Relaxed structures from a DFT study of the solute Sn on the (110) surface of W (Im-3m); unreconstructed, with the step along [1-11], on the vicinal (5 4 -1) surface with terraces 11.6 Å wide, one Sn per 8.2 Å of step

They can include metastable forms, forms that only their symmetry keeps from distorting, and reference structures, such as a clean host or a free molecule. Many lattices were held, and may come from another functional.

A slab (1 Sn and 68 W atoms), relaxed in PBEsol with the first 33 atoms held:
69
Lattice="8.2008 0 0 0 11.8105 0 0 0 24.7" pbc="T T F"
W 0.911 7.592 5.492
W 3.645 7.592 5.492
W 6.378 7.592 5.492
W 1.822 10.123 5.979
W 4.556 10.123 5.979
W 7.29 10.123 5.979
W 0 0.844 6.466
W 2.734 0.844 6.466
W 5.467 0.844 6.466
W 0.911 3.374 6.954
W 3.645 3.374 6.954
W 6.378 3.374 6.954
W 1.822 5.905 7.441
W 4.556 5.905 7.441
W 7.29 5.905 7.441
W 0 8.436 7.928
W 2.734 8.436 7.928
W 5.467 8.436 7.928
W 0.911 10.967 8.415
W 3.645 10.967 8.415
W 6.378 10.967 8.415
W 1.822 1.687 8.902
W 4.556 1.687 8.902
W 7.29 1.687 8.902
W 0 4.218 9.389
W 2.734 4.218 9.389
W 5.467 4.218 9.389
W 0.911 6.749 9.876
W 3.645 6.749 9.876
W 6.378 6.749 9.876
W 1.822 9.28 10.363
W 4.556 9.28 10.363
W 7.29 9.28 10.363
W 0.003 -0.001 10.838
W 2.739 0.002 10.84
W 5.467 11.806 10.839
W 0.911 2.54 11.312
W 3.639 2.535 11.321
W 6.376 2.528 11.319
W 1.794 5.086 11.843
W 4.529 5.081 11.84
W 7.26 5.078 11.842
W 2.696 7.6 12.33
W 5.43 7.595 12.318
W 8.162 7.597 12.327
W 0.91 10.13 12.79
W 3.636 10.124 12.791
W 6.394 10.129 12.807
W 1.813 0.831 13.272
W 4.563 0.831 13.265
W 7.297 0.834 13.267
W 0.003 3.375 13.748
W 2.73 3.384 13.757
W 5.465 3.364 13.753
W 0.893 5.927 14.302
W 3.621 5.939 14.302
W 6.361 5.915 14.295
W 7.264 8.414 14.646
W 4.55 8.449 14.658
W 1.828 8.47 14.68
W 2.76 11.02 15.166
W 5.407 10.966 15.154
W 6.421 1.636 15.616
W 0.992 1.7 15.611
W 3.687 1.667 15.605
Sn 8.18 10.857 15.774
W 1.883 4.144 16.045
W 4.638 4.102 16.027
W 7.363 4.112 16.019

A slab (1 Sn and 68 W atoms), relaxed in PBEsol with the first 33 atoms held:
69
Lattice="8.2008 0 0 0 11.8105 0 0 0 24.7" pbc="T T F"
W 0.911 7.592 5.492
W 3.645 7.592 5.492
W 6.378 7.592 5.492
W 1.822 10.123 5.979
W 4.556 10.123 5.979
W 7.29 10.123 5.979
W 0 0.844 6.466
W 2.734 0.844 6.466
W 5.467 0.844 6.466
W 0.911 3.374 6.954
W 3.645 3.374 6.954
W 6.378 3.374 6.954
W 1.822 5.905 7.441
W 4.556 5.905 7.441
W 7.29 5.905 7.441
W 0 8.436 7.928
W 2.734 8.436 7.928
W 5.467 8.436 7.928
W 0.911 10.967 8.415
W 3.645 10.967 8.415
W 6.378 10.967 8.415
W 1.822 1.687 8.902
W 4.556 1.687 8.902
W 7.29 1.687 8.902
W 0 4.218 9.389
W 2.734 4.218 9.389
W 5.467 4.218 9.389
W 0.911 6.749 9.876
W 3.645 6.749 9.876
W 6.378 6.749 9.876
W 1.822 9.28 10.363
W 4.556 9.28 10.363
W 7.29 9.28 10.363
W 0.008 0.006 10.84
W 2.739 0.003 10.832
W 5.477 0.002 10.833
W 0.905 2.548 11.313
W 3.643 2.535 11.31
W 6.372 2.545 11.312
W 1.789 5.084 11.839
W 4.511 5.083 11.85
W 7.265 5.089 11.853
W 2.694 7.587 12.328
W 5.434 7.595 12.326
W 8.179 7.582 12.349
W 0.908 10.141 12.778
W 3.652 10.132 12.772
W 6.374 10.125 12.774
W 1.839 0.84 13.26
W 4.57 0.837 13.254
W 7.3 0.859 13.264
W 2.721 3.37 13.738
W 5.458 3.367 13.745
W 8.199 3.399 13.761
W 3.557 5.917 14.33
W 6.273 5.922 14.31
W 4.549 8.468 14.662
W 7.27 8.482 14.669
W 1.879 8.595 14.659
W 5.467 10.967 15.139
W 8.194 11 15.144
W 2.736 11.002 15.166
Sn 0.687 6.304 15.446
W 0.972 1.632 15.626
W 3.7 1.633 15.623
W 6.412 1.629 15.625
W 4.603 4.063 16.038
W 7.298 4.072 16.02
W 1.957 3.977 16.079

A slab (1 Sn and 68 W atoms), relaxed in PBEsol with the first 33 atoms held:
69
Lattice="8.2008 0 0 0 11.8105 0 0 0 24.7" pbc="T T F"
W 0.911 7.592 5.492
W 3.645 7.592 5.492
W 6.378 7.592 5.492
W 1.822 10.123 5.979
W 4.556 10.123 5.979
W 7.29 10.123 5.979
W 0 0.844 6.466
W 2.734 0.844 6.466
W 5.467 0.844 6.466
W 0.911 3.374 6.954
W 3.645 3.374 6.954
W 6.378 3.374 6.954
W 1.822 5.905 7.441
W 4.556 5.905 7.441
W 7.29 5.905 7.441
W 0 8.436 7.928
W 2.734 8.436 7.928
W 5.467 8.436 7.928
W 0.911 10.967 8.415
W 3.645 10.967 8.415
W 6.378 10.967 8.415
W 1.822 1.687 8.902
W 4.556 1.687 8.902
W 7.29 1.687 8.902
W 0 4.218 9.389
W 2.734 4.218 9.389
W 5.467 4.218 9.389
W 0.911 6.749 9.876
W 3.645 6.749 9.876
W 6.378 6.749 9.876
W 1.822 9.28 10.363
W 4.556 9.28 10.363
W 7.29 9.28 10.363
W 2.732 0 10.846
W 5.462 0.002 10.842
W 8.2 11.808 10.84
W 0.9 2.534 11.313
W 3.63 2.543 11.331
W 6.365 2.537 11.319
W 1.789 5.08 11.844
W 4.521 5.084 11.844
W 7.256 5.083 11.834
W 2.699 7.592 12.329
W 5.427 7.597 12.334
W 8.169 7.6 12.319
W 0.901 10.118 12.795
W 3.637 10.123 12.797
W 6.369 10.122 12.801
W 1.814 0.834 13.271
W 4.549 0.84 13.278
W 7.285 0.831 13.266
W 0.008 3.373 13.745
W 2.728 3.366 13.747
W 5.467 3.372 13.741
W 0.856 5.941 14.293
W 3.608 5.899 14.32
W 6.355 5.927 14.288
W 4.56 8.448 14.671
W 7.296 8.448 14.681
W 1.818 8.451 14.675
W 2.73 10.979 15.148
W 5.458 10.978 15.169
W 8.2 10.968 15.172
W 0.9 1.633 15.596
W 3.653 1.69 15.622
W 6.404 1.655 15.599
W 4.712 4.126 16.011
W 7.364 4.091 15.991
Sn 1.974 4.287 16.491

A slab (1 Sn and 69 W atoms), relaxed in PBEsol with the first 33 atoms held:
70
Lattice="8.2008 0 0 0 11.8105 0 0 0 24.7" pbc="T T F"
W 0.911 7.592 5.492
W 3.645 7.592 5.492
W 6.378 7.592 5.492
W 1.822 10.123 5.979
W 4.556 10.123 5.979
W 7.29 10.123 5.979
W 0 0.844 6.466
W 2.734 0.844 6.466
W 5.467 0.844 6.466
W 0.911 3.374 6.954
W 3.645 3.374 6.954
W 6.378 3.374 6.954
W 1.822 5.905 7.441
W 4.556 5.905 7.441
W 7.29 5.905 7.441
W 0 8.436 7.928
W 2.734 8.436 7.928
W 5.467 8.436 7.928
W 0.911 10.967 8.415
W 3.645 10.967 8.415
W 6.378 10.967 8.415
W 1.822 1.687 8.902
W 4.556 1.687 8.902
W 7.29 1.687 8.902
W 0 4.218 9.389
W 2.734 4.218 9.389
W 5.467 4.218 9.389
W 0.911 6.749 9.876
W 3.645 6.749 9.876
W 6.378 6.749 9.876
W 1.822 9.28 10.363
W 4.556 9.28 10.363
W 7.29 9.28 10.363
W 8.2 0 10.846
W 2.734 11.809 10.846
W 5.467 11.809 10.846
W 0.903 2.541 11.319
W 3.635 2.539 11.32
W 6.37 2.539 11.32
W 1.794 5.082 11.842
W 4.536 5.074 11.823
W 7.269 5.087 11.848
W 2.7 7.605 12.323
W 5.434 7.603 12.324
W 8.174 7.608 12.328
W 0.896 10.134 12.784
W 3.633 10.124 12.807
W 6.36 10.116 12.805
W 1.824 0.84 13.278
W 4.558 0.842 13.277
W 7.288 0.84 13.276
W 2.72 3.369 13.752
W 5.461 3.375 13.753
W 8.19 3.367 13.761
W 3.677 5.896 14.212
W 0.901 5.935 14.335
W 6.393 5.927 14.294
W 4.546 8.431 14.731
W 7.275 8.449 14.674
W 1.809 8.477 14.716
W 2.734 10.989 15.165
W 5.448 10.98 15.163
W 8.192 10.98 15.153
W 0.927 1.643 15.629
W 3.675 1.69 15.629
W 6.392 1.674 15.629
W 1.847 4.111 16.047
W 7.32 4.125 16.038
W 4.611 4.191 16.046
Sn 2.721 6.735 16.742

A slab (1 Sn and 69 W atoms), relaxed in PBEsol with the first 33 atoms held:
70
Lattice="8.2008 0 0 0 11.8105 0 0 0 24.7" pbc="T T F"
W 0.911 7.592 5.492
W 3.645 7.592 5.492
W 6.378 7.592 5.492
W 1.822 10.123 5.979
W 4.556 10.123 5.979
W 7.29 10.123 5.979
W 0 0.844 6.466
W 2.734 0.844 6.466
W 5.467 0.844 6.466
W 0.911 3.374 6.954
W 3.645 3.374 6.954
W 6.378 3.374 6.954
W 1.822 5.905 7.441
W 4.556 5.905 7.441
W 7.29 5.905 7.441
W 0 8.436 7.928
W 2.734 8.436 7.928
W 5.467 8.436 7.928
W 0.911 10.967 8.415
W 3.645 10.967 8.415
W 6.378 10.967 8.415
W 1.822 1.687 8.902
W 4.556 1.687 8.902
W 7.29 1.687 8.902
W 0 4.218 9.389
W 2.734 4.218 9.389
W 5.467 4.218 9.389
W 0.911 6.749 9.876
W 3.645 6.749 9.876
W 6.378 6.749 9.876
W 1.822 9.28 10.363
W 4.556 9.28 10.363
W 7.29 9.28 10.363
W 0.005 11.808 10.845
W 2.738 11.809 10.847
W 5.47 11.808 10.844
W 0.907 2.537 11.318
W 3.638 2.539 11.315
W 6.371 2.538 11.315
W 1.794 5.082 11.839
W 4.531 5.085 11.842
W 7.26 5.086 11.841
W 2.708 7.597 12.314
W 5.446 7.603 12.329
W 8.173 7.6 12.329
W 0.908 10.123 12.798
W 3.638 10.122 12.799
W 6.373 10.127 12.798
W 1.822 0.847 13.277
W 4.552 0.837 13.278
W 7.287 0.849 13.262
W 2.726 3.378 13.752
W 5.455 3.376 13.754
W 8.187 3.379 13.754
W 0.898 5.917 14.291
W 3.631 5.932 14.291
W 6.373 5.932 14.308
W 1.868 8.404 14.673
W 4.581 8.463 14.666
W 7.314 8.458 14.721
W 2.708 10.969 15.218
W 5.433 10.984 15.16
W 8.147 11.039 15.179
W 0.959 1.679 15.621
W 3.673 1.662 15.62
W 6.411 1.665 15.614
W 1.885 4.139 16.022
W 4.621 4.134 16.021
W 7.342 4.129 16.029
Sn 0.921 9.334 17.089
